Calculated properties

Task: estimate the PBE0-D3(BJ) result for the gas-phase reaction ReMe(CO)5 → ReMe(CO)4 + CO.
Answer: d(Re-C) to the leaving ligand in the reactant 1.990 Å, total Wiberg-Mayer bond order to the leaving ligand 0.81, relaxed force constant of the breaking bond 266 N/m, Bader fragment charge of the leaving ligand before dissociation -0.18 e and vertical electronic dissociation energy (unrelaxed fragments) 228 kJ/mol

Task: estimate the PBE0-D3(BJ) result for the gas-phase reaction ReCp(CO)2(NH3) → ReCp(CO)(NH3) + CO.
Answer: d(Re-C) to the leaving ligand in the reactant 1.884 Å, total Wiberg-Mayer bond order to the leaving ligand 1.31, relaxed force constant of the breaking bond 417 N/m, Bader fragment charge of the leaving ligand before dissociation -0.44 e and vertical electronic dissociation energy (unrelaxed fragments) 361 kJ/mol

Task: estimate the PBE0-D3(BJ) result for the gas-phase reaction ReBr(CO)5 → ReBr(CO)4 + CO.
Answer: d(Re-C) to the leaving ligand in the reactant 2.002 Å, total Wiberg-Mayer bond order to the leaving ligand 0.79, relaxed force constant of the breaking bond 240 N/m, Bader fragment charge of the leaving ligand before dissociation -0.14 e and vertical electronic dissociation energy (unrelaxed fragments) 204 kJ/mol

Task: estimate the PBE0-D3(BJ) result for the gas-phase reaction ReO3Me → ReO3 + Me.
Answer: d(Re-C) to the leaving ligand in the reactant 2.067 Å, total Wiberg-Mayer bond order to the leaving ligand 0.85, relaxed force constant of the breaking bond 270 N/m, Bader fragment charge of the leaving ligand before dissociation -0.21 e and vertical electronic dissociation energy (unrelaxed fragments) 380 kJ/mol

Q: What does PBE0-D3(BJ) give for the gas-phase reaction ReCp(CO)3 → ReCp(CO)2 + CO?
A: The d(Re-C) to the leaving ligand in the reactant is 1.908 Å, the total Wiberg-Mayer bond order to the leaving ligand is 1.14, the relaxed force constant of the breaking bond is 394 N/m, the Bader fragment charge of the leaving ligand before dissociation is -0.31 e and the vertical electronic dissociation energy (unrelaxed fragments) is 337 kJ/mol.